Simulation summary

LiPd3(111) (No. 221), slab: large by BEEF-vdW, on RPBE's structures → E_ads of OH (BEEF-vdW) -0.08 eV
Nd2Au2Zn15(0001) (No. 166) by BEEF-vdW, on RPBE's structures → E_ads of OH (BEEF-vdW) -1.02 eV, E_ads(Cl) from BEEF-vdW -1.74 eV, BEEF-vdW adsorption energy difference E_ads(Cl) − E_ads(OH) -0.72 eV